Simulation summary

crystal; symmetry; functional; result
CaYbF₄; P4/nmm; r²SCAN; "theoretical density 5.79 g/cm^3; energy above the lowest-energy combination of other phases 2 meV atom⁻¹; cohesive energy per atom 5.40 eV per atom"
CaHf(BO₃)₂; R3̄; r²SCAN; "theoretical density 4.97 g/cm^3; energy above the lowest-energy combination of other phases -2 meV atom⁻¹; cohesive energy per atom 6.98 eV per atom"
RhCuAl2; P4/mmm; r²SCAN; volume per atom 13.1 Å³ per atom
ZrAs; Fm3̄m; PBEsol, quasi-harmonic to first order; "average linear thermal expansion coefficient at 300 K (PBEsol) 10.3 ×10⁻⁶ K⁻¹; average αL (PBEsol, 300–1000 K) 10.8 ×10⁻⁶ K⁻¹; GGA-PBEsol mean Grüneisen coefficient at 300 K 1.95"
BaMg₂CoH₈; Pmmm; r²SCAN; "theoretical density 3.25 g/cm^3; energy above the lowest-energy combination of other phases 34 meV atom⁻¹; cohesive energy per atom 2.77 eV per atom; density of states at the Fermi energy 0.15 per eV per atom"
NaSnCl3; Pnma; r²SCAN+rVV10; volume per atom 25.5 Å³ per atom
KB2PO6; Pna21; r²SCAN, of the electrons alone, at long wavelengths; "optical anisotropy Δn 0.053; optical index n 1.504"
Sr₂NbO₄; Cmce; r²SCAN+rVV10; "theoretical density 5.44 g/cm^3; energy above the lowest-energy combination of other phases 23 meV atom⁻¹; cohesive energy per atom 6.25 eV per atom; density of states at the Fermi energy 0.23 per eV per atom"